Calculated properties

AsGa$_{3}$InPSb$_{2}$ [I2$_{1}$2$_{1}$2$_{1}$] was studied in vdW-DF3-opt2 (remark: doubtful: it includes the strain energy of another functional's geometry), where its mixing energy relative to InGa$_{3}$P$_{2}$Sb$_{2}$ and InGa$_{3}$As$_{2}$Sb$_{2}$ in the P$\bar{4}$m2 structure equals -0.042 meV atom⁻¹.